crystal; space group; theory; enthalpy of formation [eV per atom]
TiTa2Mo3 intermetallic; P4/mmm; r²SCAN; -0.12
Nb2Sn3 intermetallic; Cmce; r²SCAN; -0.11